First-principles data

Compound; Symmetry; Case; Functional; Remark; Result
niobia (Nb2O5); P2/m; -; r2SCAN+rVV10; doubtful: it includes the strain energy of another functional's geometry; energy relative to the I4/mmm phase -170.3 meV per atom
K3NaS2O8; P-3m1; 7.5 GPa; GGA-PBEsol; without LO-TO splitting; highest-frequency Γ mode without LO–TO splitting 1200 cm⁻¹